The reaction Ga* + 3 HCl(g) + TMEDA(g) → Ga vacancy holding 3 H + GaCl3(TMEDA)(g) (TMEDA = tetramethylethylenediamine) at a top Ga atom (originally bonded to 3 O) on bare β-Ga2O3(010) (1.37 nm² cell) was studied in HSE06-D3(BJ)//r2SCAN+rVV10 (remark: not checked against measurements; the surface is metastable, as it has a lower form), where its energy of the overall reaction per atom removed equals -5.59 eV. The etch reaction InF3(s) + 2 pyridine(g) → InF3(py)2(g) (py = pyridine) of crystalline InF3 (R-3c) was studied in r2SCAN+rVV10, where its energy of the overall reaction per atom removed equals 0.79 eV. The reaction Zn* + 2 F* + 2 CH3COOH(g) → Zn vacancy + Zn(CH3COO)2(g) + 2 HF(g) at a top Zn atom (originally bonded to 4 F and 1 O) on fluorine-passivated wurtzite ZnO(10-10) with 11.9 fluorine atoms per nm² (surface unit cell of 1.34 nm²) was studied in HSE06-D3(BJ)//r2SCAN+rVV10 (remark: r2SCAN+rVV10 missed its lab check on which materials etch; the surface is metastable, as it has a lower form), where its energy of the overall reaction per atom removed equals 2.04 eV. Within r2SCAN+rVV10, the etch reaction Ru(s) + 2 HCl(g) + CO(g) → RuCl2(CO)(g) + H2(g) of bulk ruthenium (P63/mmc) (remark: another spin state is close in energy) is found to have an energy of the overall reaction per atom removed of 1.20 eV. Within ωB97M-V//r2SCAN+rVV10, the reaction Zr* + 4 F* + SiBr4(g) → Zr vacancy + ZrF3Br(g) + SiFBr3(g) at a top Zr atom (originally bonded to already come out onto the surface, 6.4 Å from its site, and has 6 F) on F-covered monoclinic ZrO2(-111), 18.0 F atoms/nm² (reconstructed surface, 1.33 nm² cell) (remark: r2SCAN+rVV10 missed its lab check on which materials etch; the surface has many rebuilt forms, and lower ones may exist; the surface is metastable, as it has a lower form) is found to have an energy of the overall reaction per atom removed of 2.21 eV. Within RPBE//r2SCAN+rVV10, the reaction Al* + 3 F* + Al(CH3)3(g) → Al vacancy + AlF2(CH3)(g) + AlF(CH3)2(g) at a top Al atom (originally bonded to 5 F) on amorphous AlF3 (surface unit cell of 1.39 nm²) (remark: r2SCAN+rVV10 missed its lab check on which materials etch; one site of one small amorphous model) is found to have an energy of the overall reaction per atom removed of 2.00 eV. Within rev-vdW-DF2//r2SCAN+rVV10, the reaction Al* + 3 F* + 3 Hacac(g) → Al vacancy + Al(acac)3(g) + 3 HF(g) at a top Al atom (originally bonded to 2 O and 2 F) on a-Al2O3 with 7.2 F/nm² (surface unit cell of 1.11 nm²) (remark: r2SCAN+rVV10 missed its lab check on which materials etch; one patch of a glass that a learned potential made; the surface is metastable, as it has a lower form) is found to have an energy of the overall reaction per atom removed of 1.86 eV. The reaction Zr* + 4 F* + H(Me2amd)(g) → ZrF3(Me2amd)(g) + HF(g) (Me2amd = N,N'-dimethylacetamidinate) at the added Zr atom (originally bonded to 6 F) on β-ZrF4(100) with one added ZrF4 unit (1.54 nm² cell) was studied in ωB97M-V//r2SCAN+rVV10 (remark: r2SCAN+rVV10 missed its lab check on which materials etch), where its energy of the overall reaction per atom removed equals 2.31 eV. Within ωB97M-V//r2SCAN+rVV10, the reaction In* + 3 F* + 2 HI(g) → In vacancy + InFI2(g) + 2 HF(g) at a top In atom (originally bonded to 3 O and 3 F) on fluorinated bixbyite In2O3(111), with 3.4 F per nm² (1.78 nm² cell) (remark: r2SCAN+rVV10 missed its lab check on which materials etch) is found to have an energy of the overall reaction per atom removed of 4.66 eV. The reaction Sn* + 4 F* + 3 Sn(acac)2(g) → Sn vacancy + SnF(acac)3(g) + 3 SnF(acac)(g) at a top Sn atom (originally bonded to 6 F) on SnF4(001) (1.65 nm² cell) was studied in r2SCAN+rVV10 (remark: this method missed its lab check on which materials etch), where its energy of the overall reaction per atom removed equals 3.52 eV. Within r2SCAN+rVV10, the reaction Ni* + 2 Cl* + CH3OH(g) → Ni vacancy + NiCl(OCH3)(g) + HCl(g) at a top Ni atom (originally bonded to 5 Cl) on NiCl2(10-14) (surface unit cell of 1.44 nm²) (remark: this method missed its lab check on which materials etch) is found to have an energy of the overall reaction per atom removed of 4.04 eV. The etch reaction HfF4(s) + 3 HI(g) → HfFI3(g) + 3 HF(g) of crystalline HfF4 (C2/c) was studied in ωB97M-V//r2SCAN+rVV10 (remark: only r2SCAN+rVV10 has a lab check's verdict), where its energy of the overall reaction per atom removed equals 3.78 eV.